DFT results

[r2SCAN+U] AgZnFeF6 (P-31c): electron effective mass m_n* (density of states) = 47 m₀, effective density of states in the conduction band at 300 K = 8.2e+21 per cm³, energy of the next same-spin conduction band above the lowest conduction band = 0.00 eV, effective mass of holes = 8.8 m₀, hole density-of-states effective mass = 15 m₀, N_v at 300 K = 1.5e+21 per cm³
[r²SCAN] BaZnSbF7 (P21/c): electron effective mass m_n* (density of states) = 6.7 m₀, effective density of states in the conduction band at 300 K = 4.4e+20 per cm³, splitting between the lowest and second-lowest conduction bands = 0.00 eV, effective mass of holes = 3.1 m₀, hole density-of-states effective mass = 3.8 m₀, N_v at 300 K = 1.8e+20 per cm³
[r2SCAN+U] CsRa2Co2F9 (R3m): electron effective mass m_n* (density of states) = 21 m₀, effective density of states in the conduction band at 300 K = 2.4e+21 per cm³, energy of the next same-spin conduction band above the lowest conduction band = 0.87 eV, spin splitting between the conduction band edges = 0.02 eV, hole density-of-states effective mass = 26 m₀, N_v at 300 K = 3.3e+21 per cm³
[r²SCAN] K2BaPb3O8 (R3m): electron effective mass m_n* (density of states) = 0.43 m₀, effective density of states in the conduction band at 300 K = 7.2e+18 per cm³, splitting between the lowest and second-lowest conduction bands = 2.31 eV, effective mass of holes = 8.3 m₀, hole density-of-states effective mass = 15 m₀, N_v at 300 K = 1.5e+21 per cm³
[r2SCAN+U] Ni2InSbO6 (R3): electron effective mass m_n* (density of states) = 0.29 m₀, effective density of states in the conduction band at 300 K = 4e+18 per cm³, energy of the next same-spin conduction band above the lowest conduction band = 2.14 eV, spin splitting between the conduction band edges = 0.00 eV, effective mass of holes = 7.8 m₀, hole density-of-states effective mass = 14 m₀
[r²SCAN] Ra2GdSbO6 (Fm-3m): electron effective mass m_n* (density of states) = 0.21 m₀, effective density of states in the conduction band at 300 K = 2.5e+18 per cm³, energy of the next same-spin conduction band above the lowest conduction band = 1.37 eV, spin splitting between the conduction band edges = 0.19 eV, effective mass of holes = 2.8 m₀, hole density-of-states effective mass = 13 m₀
[r2SCAN+rVV10] FrAgCu2Se2 (C2/m): electron effective mass m_n* (density of states) = 1.3 m₀, effective density of states in the conduction band at 300 K = 3.5e+19 per cm³, splitting between the lowest and second-lowest conduction bands = 0.09 eV, effective mass of holes = 0.72 m₀, hole density-of-states effective mass = 0.92 m₀, N_v at 300 K = 2.2e+19 per cm³
[r2SCAN+U] RaYCuFeO5 (P4mm): electron effective mass m_n* (density of states) = 2.2 m₀, effective density of states in the conduction band at 300 K = 8.3e+19 per cm³, energy of the next same-spin conduction band above the lowest conduction band = 1.89 eV, effective mass of holes = 0.56 m₀, hole density-of-states effective mass = 2.5 m₀, N_v at 300 K = 1e+20 per cm³
[r2SCAN+rVV10] LaSCl (P21/c): electron effective mass m_n* (density of states) = 4.8 m₀, effective density of states in the conduction band at 300 K = 2.6e+20 per cm³, splitting between the lowest and second-lowest conduction bands = 0.02 eV, effective mass of holes = 1.3 m₀, hole density-of-states effective mass = 4.5 m₀, N_v at 300 K = 2.4e+20 per cm³
[r2SCAN+rVV10] Ba2Cd2As3 (C2/m): electron effective mass m_n* (density of states) = 0.41 m₀, effective density of states in the conduction band at 300 K = 6.6e+18 per cm³, splitting between the lowest and second-lowest conduction bands = 0.42 eV, effective mass of holes = 0.42 m₀, hole density-of-states effective mass = 1.1 m₀, N_v at 300 K = 2.9e+19 per cm³
[r²SCAN] K6TcF12 (P-1): electron effective mass m_n* (density of states) = 20 m₀, effective density of states in the conduction band at 300 K = 2.2e+21 per cm³, energy of the next same-spin conduction band above the lowest conduction band = 4.14 eV, spin splitting between the conduction band edges = 0.52 eV, hole density-of-states effective mass = 20 m₀, N_v at 300 K = 2.2e+21 per cm³
[r²SCAN] Li4FePo3O12 (P2): electron effective mass m_n* (density of states) = 9.6 m₀, effective density of states in the conduction band at 300 K = 7.4e+20 per cm³, energy of the next same-spin conduction band above the lowest conduction band = 0.71 eV, effective mass of holes = 7.2 m₀, hole density-of-states effective mass = 9.0 m₀, N_v at 300 K = 6.8e+20 per cm³
[r²SCAN] RbLaTiO4 (P4/nmm): electron effective mass m_n* (density of states) = 2.3 m₀, effective density of states in the conduction band at 300 K = 9e+19 per cm³, splitting between the lowest and second-lowest conduction bands = 0.00 eV, effective mass of holes = 8.1 m₀, hole density-of-states effective mass = 16 m₀, N_v at 300 K = 1.7e+21 per cm³
[r2SCAN+rVV10] MgCdGeCl6 (P42nm): electron effective mass m_n* (density of states) = 3.8 m₀, effective density of states in the conduction band at 300 K = 1.8e+20 per cm³, splitting between the lowest and second-lowest conduction bands = 0.00 eV, effective mass of holes = 1.5 m₀, hole density-of-states effective mass = 9.3 m₀, N_v at 300 K = 7.2e+20 per cm³
[r²SCAN] Na2LiRhO4 (P2/m): electron effective mass m_n* (density of states) = 15 m₀, effective density of states in the conduction band at 300 K = 1.5e+21 per cm³, energy of the next same-spin conduction band above the lowest conduction band = 0.00 eV, effective mass of holes = 2.5 m₀, hole density-of-states effective mass = 6.8 m₀, N_v at 300 K = 4.4e+20 per cm³
[r²SCAN] NaBa2IO6 (Fm-3m): electron effective mass m_n* (density of states) = 0.52 m₀, effective density of states in the conduction band at 300 K = 9.5e+18 per cm³, splitting between the lowest and second-lowest conduction bands = 2.30 eV, effective mass of holes = 2.9 m₀, hole density-of-states effective mass = 8.8 m₀, N_v at 300 K = 6.5e+20 per cm³